compound	symmetry	functional	result
NbO6Ta2Y	Ama2	r²SCAN	lattice thermal conductivity in its best direction at 300 K by the Boltzmann equation in r2SCAN 29.34 W/(m K)
LaAlN2	I-42d	HSE	theoretical least direct gap 3.41 eV; theoretical band gap with spin-orbit coupling 3.15 eV